crystal; space group; experiment; theory; result
SnP2O7; P63/m; -; hybrid DFT (HSE06); magnetic moment per atom 0.00 μ_B/atom
cubic perovskite barium zirconate; -; formation enthalpy -1779.4 kJ/mol; hybrid DFT (HSE06); formation energy per atom -3.42 eV/atom